| Crystal | Space group | Functional | Energy of formation [eV per atom] |
|---|---|---|---|
| CaClI | C2/m | vdW-DF2 | -2.37 |
| Cu6LaAs2 | P4/mmm | r2SCAN meta-GGA | -0.39 |
| GaNa3Te4 | I-42m | r2SCAN meta-GGA | -0.52 |
| KHBr2 | I4/mcm | DFT (PBEsol) | -1.15 |